| formula | symmetry | system | method | result |
|---|---|---|---|---|
| HfO4Sr2 | Pbca | - | DFT (r2SCAN) | ρ_calc 6.51 g/cm³; energy relative to the most stable decomposition products 13 meV per atom; cohesive energy 6.49 eV/atom |
| La4O4S2Se2TeZn3 | I-4m2 | - | HSEsol | calculated Eg (direct) 2.15 eV; ρ_calc 5.89 g/cm³ |
| Lu2MgS4 thiospinel | - | - | HSEsol | calculated band gap 2.76 eV |
| Al4Fe3Ni | Pmma | - | DFT (r2SCAN) | K0 151 GPa |
| CuNi9O10 | P-1 | - | r2SCAN+U | volume 9.2 Å³/atom |
| (01-13) CsLa2SbTe2 surface | P-3m1 | - | r2SCAN+rVV10 | γ_surf 0.47 J/m2 |
| BrClI2Zn2 | Cmc21 | - | hybrid DFT (HSE06) | net magnetic moment μ 0.00 μB per atom |
| As7Cd4GeSbSi3 | P1 | - | r2SCAN+rVV10 | ρ_calc 5.27 g/cm³; energy relative to the most stable decomposition products 23 meV per atom; cohesive energy 3.14 eV/atom |
| N36NbSb3 | P1 | no spin | r2SCAN+rVV10 | volume 13.3 Å³/atom |
| Si5C5H2 | P3m1 | gap: HSE06, wavelength: 589, thickness: 500 | DFT (r2SCAN) | calculated EP at the smallest direct gap 0.03 eV |
| B4As3P | Pmn21 | - | hybrid DFT (HSE06) | net magnetic moment μ 0.00 μB per atom |
| (1 0 0) O5SSn surface | Pnna | - | DFT (r2SCAN) | valence band maximum below the vacuum level 8.06 eV |